Task: estimate the LAK result for orthorhombic YNiSi3 [Cmmm] (at the r2SCAN equilibrium geometry, lattice constants ordered a < c < b).
Answer: specific Sharvin conductance, (001) plane 0.437 ×10¹⁵ S/m², specific Sharvin conductance, (100) plane 0.465 ×10¹⁵ S/m², specific Sharvin conductance, (010) plane 0.212 ×10¹⁵ S/m², specific Sharvin conductance, (110) plane 0.458 ×10¹⁵ S/m², specific Sharvin conductance, (101) plane 0.421 ×10¹⁵ S/m² and specific Sharvin conductance, (011) plane 0.430 ×10¹⁵ S/m²

Task: estimate the DFT (PBEsol) result for orthorhombic BaAg [Pnma] (r2SCAN-optimized geometry with lattice parameters b < c < a).
Answer: specific Sharvin conductance, (111) plane 0.283 ×10¹⁵ S/m²

Task: estimate the r²SCAN + spin-orbit coupling result for shandite-type Ni3In2S2 (geometry optimized at the r²SCAN level).
Answer: specific Sharvin conductance, (0001) plane 0.266 ×10¹⁵ S/m², specific Sharvin conductance, (10-10) plane 0.409 ×10¹⁵ S/m², specific Sharvin conductance, (11-20) plane 0.417 ×10¹⁵ S/m² and specific Sharvin conductance, (10-11) plane 0.404 ×10¹⁵ S/m²

Task: estimate the r²SCAN + spin-orbit coupling result for orthorhombic YOsB4 [Pbam] (relaxed using the r2SCAN functional, c the shortest axis and b the longest).
Answer: specific Sharvin conductance, (001) plane 0.204 ×10¹⁵ S/m², specific Sharvin conductance, (100) plane 0.258 ×10¹⁵ S/m², specific Sharvin conductance, (010) plane 0.237 ×10¹⁵ S/m², specific Sharvin conductance, (110) plane 0.255 ×10¹⁵ S/m², specific Sharvin conductance, (101) plane 0.230 ×10¹⁵ S/m² and specific Sharvin conductance, (011) plane 0.212 ×10¹⁵ S/m²

Q: What does LAK give for Ca3Pd [Pnma] (r2SCAN structure, axes c < a < b)?
A: The specific Sharvin conductance, (111) plane is 0.293 ×10¹⁵ S/m².

Q: What does DFT (PBEsol) give for orthorhombic Au2Al [Pnma] (r2SCAN-relaxed structure, b < a < c)?
A: The specific Sharvin conductance, (111) plane is 0.551 ×10¹⁵ S/m².

Q: What does HSE06 hybrid DFT give for tetragonal La2H5 [I4_1/amd] (geometry optimized at the r²SCAN level)?
A: The specific Sharvin conductance, (001) plane is 0.217 ×10¹⁵ S/m², the specific Sharvin conductance, (100) plane is 0.127 ×10¹⁵ S/m², the specific Sharvin conductance, (110) plane is 0.119 ×10¹⁵ S/m², the specific Sharvin conductance, (101) plane is 0.160 ×10¹⁵ S/m² and the specific Sharvin conductance, (111) plane is 0.144 ×10¹⁵ S/m².

Q: What does DFT (PBEsol) give for NaPd3Si2 [Imm2] (r2SCAN structure, axes c < a < b)?
A: The specific Sharvin conductance, (111) plane is 0.276 ×10¹⁵ S/m².

Task: estimate the r2SCAN meta-GGA result for YRhB4 [Pbam] (r2SCAN structure, axes c < a < b).
Answer: specific Sharvin conductance, (001) plane 0.233 ×10¹⁵ S/m², specific Sharvin conductance, (100) plane 0.304 ×10¹⁵ S/m², specific Sharvin conductance, (010) plane 0.329 ×10¹⁵ S/m², specific Sharvin conductance, (110) plane 0.317 ×10¹⁵ S/m², specific Sharvin conductance, (101) plane 0.255 ×10¹⁵ S/m² and specific Sharvin conductance, (011) plane 0.246 ×10¹⁵ S/m²

Task: estimate the r²SCAN + spin-orbit coupling result for CsCl-type LaAg [Pm-3m] (r2SCAN structure) (remark: the lattice has imaginary phonons at 295 K in one or more functionals).
Answer: specific Sharvin conductance, (001) plane 0.572 ×10¹⁵ S/m², specific Sharvin conductance, (110) plane 0.615 ×10¹⁵ S/m² and specific Sharvin conductance, (111) plane 0.644 ×10¹⁵ S/m²

Task: estimate the HSE06 hybrid DFT result for cubic Cu2HfIn [Fm-3m] (geometry optimized at the r²SCAN level).
Answer: specific Sharvin conductance, (001) plane 0.553 ×10¹⁵ S/m², specific Sharvin conductance, (110) plane 0.588 ×10¹⁵ S/m² and specific Sharvin conductance, (111) plane 0.626 ×10¹⁵ S/m²

Q: What does LAK give for h-ZrRuP [P-62m] (geometry optimized at the r²SCAN level)?
A: The specific Sharvin conductance, (0001) plane is 0.725 ×10¹⁵ S/m², the specific Sharvin conductance, (10-10) plane is 0.289 ×10¹⁵ S/m², the specific Sharvin conductance, (11-20) plane is 0.287 ×10¹⁵ S/m² and the specific Sharvin conductance, (10-11) plane is 0.639 ×10¹⁵ S/m².

Task: estimate the DFT (PBEsol) result for SrPtSi [P213] (r2SCAN structure).
Answer: specific Sharvin conductance, (001) plane 0.175 ×10¹⁵ S/m², specific Sharvin conductance, (110) plane 0.187 ×10¹⁵ S/m² and specific Sharvin conductance, (111) plane 0.194 ×10¹⁵ S/m²

Task: estimate the DFT (PBEsol) result for TaRuB [Pmma] (r2SCAN structure, axes b < c < a).
Answer: specific Sharvin conductance, (001) plane 0.211 ×10¹⁵ S/m², specific Sharvin conductance, (100) plane 0.416 ×10¹⁵ S/m², specific Sharvin conductance, (010) plane 0.897 ×10¹⁵ S/m², specific Sharvin conductance, (110) plane 0.870 ×10¹⁵ S/m², specific Sharvin conductance, (101) plane 0.289 ×10¹⁵ S/m² and specific Sharvin conductance, (011) plane 0.806 ×10¹⁵ S/m²

Q: What does LAK give for ZrNi4P2 [P42/mnm] (r2SCAN structure)?
A: The specific Sharvin conductance, (001) plane is 0.679 ×10¹⁵ S/m², the specific Sharvin conductance, (100) plane is 0.588 ×10¹⁵ S/m², the specific Sharvin conductance, (110) plane is 0.606 ×10¹⁵ S/m², the specific Sharvin conductance, (101) plane is 0.658 ×10¹⁵ S/m² and the specific Sharvin conductance, (111) plane is 0.641 ×10¹⁵ S/m².

Q: What does LAK give for Hf2PbC [P63/mmc] (remark: not checked against measurements)?
A: The specific Sharvin conductance, (0001) plane is 0.259 ×10¹⁵ S/m², the specific Sharvin conductance, (10-10) plane is 0.675 ×10¹⁵ S/m², the specific Sharvin conductance, (11-20) plane is 0.681 ×10¹⁵ S/m², the specific Sharvin conductance, (10-11) plane is 0.668 ×10¹⁵ S/m² and the mean ballistic G/A, averaged over all planes is 0.573 ×10¹⁵ S/m².

Q: What does r²SCAN + spin-orbit coupling give for Ba2Bi [I4/mmm] (r2SCAN structure) (remark: without dispersion, so weakly bound layers or chains may lie too far apart)?
A: The specific Sharvin conductance, (001) plane is 0.0305 ×10¹⁵ S/m², the specific Sharvin conductance, (100) plane is 0.155 ×10¹⁵ S/m², the specific Sharvin conductance, (110) plane is 0.141 ×10¹⁵ S/m², the specific Sharvin conductance, (101) plane is 0.150 ×10¹⁵ S/m² and the specific Sharvin conductance, (111) plane is 0.139 ×10¹⁵ S/m².

Q: What does HSE06 hybrid DFT give for rhombohedral Cs4Au7Sn2 [R-3m] (geometry optimized at the r²SCAN level)?
A: The specific Sharvin conductance, (0001) plane is 0.188 ×10¹⁵ S/m², the specific Sharvin conductance, (10-10) plane is 0.120 ×10¹⁵ S/m², the specific Sharvin conductance, (11-20) plane is 0.117 ×10¹⁵ S/m² and the specific Sharvin conductance, (10-11) plane is 0.124 ×10¹⁵ S/m².

Task: estimate the HSE06 hybrid DFT result for YCoAl2 [Cmcm] (r2SCAN structure, axes a < c < b).
Answer: specific Sharvin conductance, (111) plane 0.606 ×10¹⁵ S/m²

Task: estimate the HSE06 hybrid DFT result for cubic SnP (remark: not checked against measurements).
Answer: specific Sharvin conductance, (001) plane 0.728 ×10¹⁵ S/m², specific Sharvin conductance, (110) plane 0.830 ×10¹⁵ S/m², specific Sharvin conductance, (111) plane 0.872 ×10¹⁵ S/m² and mean ballistic G/A, averaged over all planes 0.815 ×10¹⁵ S/m²

Task: estimate the r2SCAN meta-GGA result for CrB-type NbB [Cmcm] (r2SCAN structure, axes c < a < b).
Answer: specific Sharvin conductance, (111) plane 0.506 ×10¹⁵ S/m²

Q: What does r²SCAN + spin-orbit coupling give for CaRh2B2 [Fddd] (r2SCAN structure, axes a < b < c)?
A: The specific Sharvin conductance, (001) plane is 0.120 ×10¹⁵ S/m², the specific Sharvin conductance, (100) plane is 0.193 ×10¹⁵ S/m², the specific Sharvin conductance, (010) plane is 0.206 ×10¹⁵ S/m², the specific Sharvin conductance, (110) plane is 0.200 ×10¹⁵ S/m², the specific Sharvin conductance, (101) plane is 0.193 ×10¹⁵ S/m² and the specific Sharvin conductance, (011) plane is 0.184 ×10¹⁵ S/m².

Task: estimate the r2SCAN meta-GGA result for WAl12 [Im-3] (r2SCAN structure).
Answer: specific Sharvin conductance, (001) plane 0.322 ×10¹⁵ S/m², specific Sharvin conductance, (110) plane 0.336 ×10¹⁵ S/m² and specific Sharvin conductance, (111) plane 0.331 ×10¹⁵ S/m²

Q: What does r²SCAN + spin-orbit coupling give for LiSr2Ge3 [Pnnm] (r2SCAN structure, axes c < a < b)?
A: The specific Sharvin conductance, (001) plane is 0.265 ×10¹⁵ S/m², the specific Sharvin conductance, (100) plane is 0.107 ×10¹⁵ S/m², the specific Sharvin conductance, (010) plane is 0.0276 ×10¹⁵ S/m², the specific Sharvin conductance, (110) plane is 0.0797 ×10¹⁵ S/m², the specific Sharvin conductance, (101) plane is 0.249 ×10¹⁵ S/m² and the specific Sharvin conductance, (011) plane is 0.247 ×10¹⁵ S/m².

Q: What does r2SCAN meta-GGA give for L12 ScPd3 [Pm-3m] (remark: not checked against measurements)?
A: The specific Sharvin conductance, (001) plane is 0.581 ×10¹⁵ S/m², the specific Sharvin conductance, (110) plane is 0.629 ×10¹⁵ S/m², the specific Sharvin conductance, (111) plane is 0.660 ×10¹⁵ S/m² and the mean ballistic G/A, averaged over all planes is 0.628 ×10¹⁵ S/m².

Task: estimate the r2SCAN meta-GGA result for tetragonal Sc3MgRu2 [P4/mmm] (geometry optimized at the r²SCAN level).
Answer: specific Sharvin conductance, (001) plane 0.564 ×10¹⁵ S/m², specific Sharvin conductance, (100) plane 0.525 ×10¹⁵ S/m², specific Sharvin conductance, (110) plane 0.596 ×10¹⁵ S/m², specific Sharvin conductance, (101) plane 0.574 ×10¹⁵ S/m² and specific Sharvin conductance, (111) plane 0.611 ×10¹⁵ S/m²

Task: estimate the HSE06 hybrid DFT result for tetragonal KCu4S3 [P4/mmm] (geometry optimized at the r²SCAN level).
Answer: specific Sharvin conductance, (001) plane 0.0952 ×10¹⁵ S/m², specific Sharvin conductance, (100) plane 0.304 ×10¹⁵ S/m², specific Sharvin conductance, (110) plane 0.284 ×10¹⁵ S/m², specific Sharvin conductance, (101) plane 0.290 ×10¹⁵ S/m² and specific Sharvin conductance, (111) plane 0.277 ×10¹⁵ S/m²

Q: What does r2SCAN meta-GGA give for cubic LiCu2Si [Fm-3m] (remark: not checked against measurements)?
A: The specific Sharvin conductance, (001) plane is 0.812 ×10¹⁵ S/m², the specific Sharvin conductance, (110) plane is 0.814 ×10¹⁵ S/m², the specific Sharvin conductance, (111) plane is 0.837 ×10¹⁵ S/m² and the mean ballistic G/A, averaged over all planes is 0.822 ×10¹⁵ S/m².

Task: estimate the DFT (PBEsol) result for D023 Pd3Tl (geometry optimized at the r²SCAN level).
Answer: specific Sharvin conductance, (001) plane 0.164 ×10¹⁵ S/m², specific Sharvin conductance, (100) plane 0.189 ×10¹⁵ S/m², specific Sharvin conductance, (110) plane 0.184 ×10¹⁵ S/m², specific Sharvin conductance, (101) plane 0.187 ×10¹⁵ S/m² and specific Sharvin conductance, (111) plane 0.186 ×10¹⁵ S/m²

Task: estimate the r²SCAN + spin-orbit coupling result for cubic PdAl2 [Fm-3m] (geometry optimized at the r²SCAN level).
Answer: specific Sharvin conductance, (001) plane 0.952 ×10¹⁵ S/m², specific Sharvin conductance, (110) plane 0.918 ×10¹⁵ S/m² and specific Sharvin conductance, (111) plane 0.969 ×10¹⁵ S/m²

Task: estimate the HSE06 hybrid DFT result for orthorhombic Lu3Ni2Ge3 [Cmcm] (structure optimized with r2SCAN, axes chosen so that c > b > a).
Answer: specific Sharvin conductance, (111) plane 0.297 ×10¹⁵ S/m²

Q: What does LAK give for Ca2Pd2Ag [Immm] (r2SCAN structure, axes a < b < c)?
A: The specific Sharvin conductance, (001) plane is 0.365 ×10¹⁵ S/m², the specific Sharvin conductance, (100) plane is 0.438 ×10¹⁵ S/m², the specific Sharvin conductance, (010) plane is 0.458 ×10¹⁵ S/m², the specific Sharvin conductance, (110) plane is 0.456 ×10¹⁵ S/m², the specific Sharvin conductance, (101) plane is 0.452 ×10¹⁵ S/m² and the specific Sharvin conductance, (011) plane is 0.440 ×10¹⁵ S/m².